First-principles data

Task: estimate the HISS result for a Ru-on-Zn substitution in wurtzite zinc(II) oxide (space group P6₃mc) (net spin 1 μB at charge +3 and 0 μB at charge +2).
Answer: generalized coordinate change ΔQ, charge states +3/+2 2.40 amu^½ Å and largest atomic displacement between the +3 and +2 charge states 0.16 Å

Task: estimate the r2SCAN result for an Ag interstitial in α-aluminum oxide (space group R-3c) (net spin 1 μB at charge 0 and 0 μB at charge -1, in a metastable form at charge 0) (remark: one charge is never the lowest (negative U)).
Answer: generalized coordinate change ΔQ, charge states 0/-1 4.41 amu^½ Å and largest atomic displacement between the 0 and -1 charge states 0.60 Å